Calculated properties

* monoclinic HfO2 in P21/c, interstitial Co, charge +3, spin 1, about Ci symmetry, nucleus: Hf with 7 O at 2.02 to 2.22 Å and 1 Co at 2.59 Å, 2.59 Å from the atom with the most spin, mean of 2 alike: DD-PBE0 on HSE06 geometries (remark: hardly checked against measurements for such a metal; the isotropic part lacks core polarization) Hf-177 isotropic HFCC -1.58 MHz, axial part (A∥ − A_iso)/2 of the ¹⁷⁷Hf hyperfine tensor 0.31 MHz